Simulation summary

With r2SCAN+D3(BJ), we obtain for NbWSe4 (Cm) a density of electronic states g(E) within roughly 0.2 eV on either side of the Fermi level of 0.447 states/eV per atom.
With SevenNet-l3i5 (machine-learned potential), we obtain for SnCa2ZnHf4O12 (Immm) a V/N of 13 Å3/atom.
Calculations on a tetragonal ordered Mg0.5Zn0.5O(001) slab (I4_1/amd, no. 141) (4.3 Å thick film) with GGA-PBE yield a VBM depth below vacuum of 4.6 eV.
Calculations on Cl substituting for N (site 2 of 2) in Hf2TiN3 (C2/m) (1 in 15) with optB86b-vdW (remark: doubtful: it includes the strain energy of another functional's geometry) yield a ΔE_sub of 4.9 eV.